Computed values

| Crystal | Space group | Theory | E_form [eV per atom] | expt. |
|---|---|---|---|---|
| thorium sesquiselenide | Pnma, no. 62 | r²SCAN | -2.0 | formation enthalpy -936 kJ/mol (298 K, static bomb calorimetry) |
| Sr6Ge | P4/nmm, no. 129 | r²SCAN | -0.2 | - |